Simulation summary

With rev-vdW-DF2//r²SCAN+rVV10, we obtain for the etch step (*Si)2(*SiF)Si• + Br2(g) → (*Si)2(*SiF)SiBr + Br(g) (the dangling bond taking Br from Br2) on Si(100)-(2×1), with one F on each dimer atom (1.18 nm² cell) (remark: not checked against measurements; other bonds change too) an E$_{des}$ of the gaseous product of 1.70 eV.
Calculations on the etch step (*O)2Si(OH)2 + H2O(g) + H2O(g) → (*O)Si(OH)3 + *OH + H2O(g) (H2O breaking the Si-O back bond, with a second H2O as the proton's relay) on hydroxylated (0001) surface of α-quartz SiO$_{2}$ with 9.7 geminal Si-OH groups per nm² (A$_{cell}$ = 1.44 nm²) with r²SCAN+rVV10 (remark: not checked against measurements; a better way to the gas may need less) yield an E$_{des}$ of the gaseous product of 0.66 eV.
Calculations on the reaction O-H* + SiH3(NiPr2) → O-SiH3* + HNiPr2 (first ligand exchange) on Ge(100)-(2×1), with one OH and one H on each dimer, and every OH on the same side of the row (1.28 nm² cell) with ωB97M-V//r²SCAN+rVV10 with a CCSD(T) cluster correction (remark: not checked against measurements; includes a rearrangement after desorption; the by-product is still bonded) yield a ΔE$_{des}$ of the gaseous product of -0.16 eV.
Calculations on the etch step (*Si)SiCl3 → *SiCl + SiCl2(g) (SiCl2 leaving; once the site has reacted with 2 Cl2) on Si$_{0.5}$Ge$_{0.5}$(100)-(2×1), with one Cl on each dimer atom (1.22 nm² slab cell) with ωB97M-V//r²SCAN+rVV10 (remark: r2SCAN+rVV10 missed its lab check on desorption; a better way to the gas may need less; includes the strain of a crowded layer; one random arrangement of the alloy) yield an energy change on desorption of the gaseous product of 0.33 eV.